Calculated properties

thermal ALD of Ni on Ni(111) with an Ni(tmeda)Cl2 half-cycle followed by an O2 half-cycle, doses: 10 Pa for 2 s then 100 Pa for 10 s, with 5 s purges, tmeda: tetramethylethylenediamine
functional: a mean-field microkinetic model on rev-vdW-DF2 (worse than guessing on published processes)
remark: this model missed its lab check; the growth of metal is probably false, as such processes give oxides; may miss an oxide, with no Hubbard U; the model has no sink for the precursor's carbon, so any that stays limits growth; no growth of Ni, with solid NiO favoured; that may be false, as this functional puts deposition too far uphill
net growth per cycle (GPC) of Ni at 100 °C: 0.00 atoms/nm²
net growth per cycle (GPC) of Ni at 200 °C: 0.00 atoms/nm²
net growth per cycle (GPC) of Ni at 300 °C: 0.00 atoms/nm²
net growth per cycle (GPC) of Ni at 400 °C: 0.00 atoms/nm²